Calculated properties

- bilayer α-In2Se3 with oppositely polarized layers (tetrahedral sides inward) sliding from AcBbA BcCaB into AcBbA CaAbC registry, under a vertical pressure of 0.5 GPa, sites lettered from the bottom, anions in capitals: DFT (LDA) (remark: not checked against measurements; a layer's own planes slip at some shifts, so it may keep its form only by symmetry; a change to the β form may be easier than sliding) potential energy barrier for sliding one layer over the other 28.01 meV per unit cell, sliding barrier per area ΔE/A 2.040 meV/Å^2